DFT results

formula & space group & system & experiment & method & remark & result \\
\hline
Zr$_3$TiO$_8$ & P4/mmm, #123 & - & - & PBE & doubtful: it includes the strain energy of another functional's geometry & ΔE$_f$ -3.21 eV atom⁻¹ \\
Pb$_2$ZrTiO$_6$ & Pmm2, #25 & - & - & HSE06 & - & calculated min. direct gap 3.700 eV \\
Li2ZrWO6 & R3 & -4.5% biaxial strain in the (0001) plane, other dimensions held & - & PBE & - & directional harmonic mean hole mass ⟨1/m$_h$*⟩⁻¹ 1.849 m0; strain energy E$_s$ 41.45 meV/atom; mean biaxial stress (tension positive) -14.20 GPa \\
KNbO$_3$ & P4mm, #99 & uniaxially strained by +2.4% along [100], zero transverse strain & - & PBEsol & - & strain energy E$_s$ 7.822 meV/atom; uniaxial stress σ (positive in tension) 8.289 GPa \\
CsKH$_2$F$_4$ & I422, #97 & under biaxial strain of +2.4% in the (001) plane & - & PBEsol & - & ε$_{zz}$ (z normal to the (001) plane) -1.612 % \\
Li$_2$AgVO$_3$ & P4$_2$/mnm, #136 & - & - & r2SCAN & - & highest spin moment of any atom 1.330 μB \\
RuPd$_2$NiSi$_4$ & Pm, #6 & - & - & revPBE & - & electronic DOS in a window of about ±0.2 eV centered on the Fermi energy 0.261 states/eV per atom \\
Na$_2$TaNbO$_6$ & Pmm2, #25 & - & - & PBEsol & - & ΔE$_f$ -2.65 eV atom⁻¹ \\
ErYAg$_6$ & R-3m, #166 & - & - & SevenNet-l3i5 (machine-learned potential) & - & ΔE$_f$ -0.23 eV atom⁻¹ \\
GeSc$_2$Se$_2$Te$_2$ & R-3m, #166 & - & - & WC & - & electronic DOS in a window of about ±0.2 eV centered on the Fermi energy 0.828 states/eV per atom \\
HfZrTi2O8 & Pm & +4.5% shear strain between [001] and [010] & - & AM05 & - & calculated VBM–CBM gap 3.28 eV \\
Al$_2$AsSb & R3m, #160 & [0001] axis strained uniaxially by -4.5% & - & PBE & - & average volume per atom 26.2 Å³ per atom \\
Mn$_2$AlSb & P2$_1$, #4 & biaxially strained by +1.6% in the (100) plane, cell otherwise fixed & - & PBE & - & average nearest-neighbour interatomic distance 2.558 angstrom; minimum first-shell coordination distance d$_{min}$ of Mn 2.530 angstrom; longest Mn bond length in the first coordination shell 3.191 angstrom \\
Rb$_4$Pd$_3$Ni$_3$S$_8$ & C2, #5 & under biaxial strain of -1% in the (001) plane & - & PBE & doubtful & electron band mass 1.07 m0 \\
KLaSn$_2$Se$_6$ & P4/mmm, #123 & - & - & PET-OMAD-S (machine-learned potential) & without LO-TO splitting & top zone-centre optical mode 182 cm⁻¹ \\
CeRu2Si2 (cerium ruthenium silicide) & #139 & (001) plane strained biaxially by -1.5%, remaining dimensions unchanged & - & PBEsol & without LO-TO splitting & top zone-centre optical mode 412 cm⁻¹ \\
V3WC4 & Pm-3m & - & - & PBE & - & average volume per atom 9.4 Å³ per atom \\
FePtNi$_6$ & P4/mmm, #123 & biaxially strained by -4.5% in the (001) plane, cell otherwise fixed & - & PET-OMat-S (machine-learned potential) & - & strain energy E$_s$ 67.33 meV/atom; mean biaxial stress (tension positive) -23.60 GPa \\
FeB-type LaSi & Pnma, #62 & - & - & WC & - & electronic DOS in a window of about ±0.2 eV centered on the Fermi energy 0.902 states/eV per atom \\
rock-salt ScBi & Fm-3m, #225 & - & - & SevenNet-0 (machine-learned potential) & - & shear modulus (VRH average) 16.18 GPa; Young's modulus E in the Hill approximation 44.03 GPa; elastic constant C$_{11}$ 117.6 GPa; elastic constant C$_{12}$ 20.45 GPa; elastic constant C$_{44}$ 6.04 GPa; Poisson's ratio (Hill) 0.361 \\
ordered PbS0.25Se0.25Te0.5 & C2/m, #12 & -1.5% axial strain in the [100] direction & - & LDA & doubtful: the gap is so narrow that the bands may be inverted & directional harmonic mean hole mass ⟨1/m$_h$*⟩⁻¹ 0.093 m0 \\
ReSSe & R3m, #160 & - & - & LDA & - & electronic DOS in a window of about ±0.2 eV centered on the Fermi energy 0.648 states/eV per atom; Fermi-surface average of v$_F$ 3.706 10⁵ m/s \\
NbSSe & - & 2D sheet, under an in-plane biaxial strain of +0.75% & - & PET-OMAD-S (machine-learned potential) & - & lowest zone-center optical phonon frequency (negative if imaginary) 157.5 cm⁻¹ \\
MoN & I4/mmm & - & - & PBE & doubtful: it includes the strain energy of another functional's geometry & energy per atom referenced to the P63mc structure 258.0 meV/atom \\
GaP & - & - & shear modulus = 56.5 GPa, Young's modulus = 139 GPa (polycrystal, 298 K), C11 = 140.5 GPa (cubic), C12 = 62.03 GPa, C44 = 70.47 GPa (zincblende, single crystal, 300 K, n-type, 1-8e16 cm-3) & r2SCAN & - & shear modulus (VRH average) 56.01 GPa; Young's modulus E in the Hill approximation 139.3 GPa; elastic constant C$_{11}$ 143.0 GPa; elastic constant C$_{12}$ 64.07 GPa; elastic constant C$_{44}$ 70.84 GPa \\
W2Se3Te & - & sheet, -2% biaxial strain in its plane & - & LDA+SOC & doubtful & conduction band minimum below the vacuum level 4.07 eV \\
YScSi$_2$O$_7$ & C2, #5 & under +5.4% shear between [010] and [100] & - & HSE06 & - & calculated VBM–CBM gap 6.80 eV \\
Sr$_2$ZrPbO$_6$ & P4/m, #83 & - & - & MACE-MPA-0 (machine-learned potential) & - & ΔE$_f$ -2.61 eV atom⁻¹ \\
MgB$_2$TiO$_6$ & R-3, #148 & - & - & MACE-MPA-0 (machine-learned potential) & - & lowest zone-center optical phonon frequency (negative if imaginary) 221.0 cm⁻¹ \\
MoReS$_4$ & - & 2D sheet, using the MoReSe$_4$ cell parameters & - & PW91 & - & electronic DOS in a window of about ±0.2 eV centered on the Fermi energy 0.458 states/eV per atom \\
TaNb$_2$N$_3$ & P-6m2, #187 & - & - & LDA & doubtful & electronic DOS in a window of about ±0.2 eV centered on the Fermi energy 0.092 states/eV per atom \\
HfTi$_3$N$_4$ & Cmmm, #65 & under biaxial strain of +2% in the (001) plane & - & PBEsol & - & unit-cell edge length a 6.176 angstrom; b-axis length 8.751 angstrom; lattice constant c 3.001 angstrom; calculated density 7.741 g/cm3; average nearest-neighbour interatomic distance 2.144 angstrom; minimum first-shell coordination distance d$_{min}$ of Hf 2.189 angstrom \\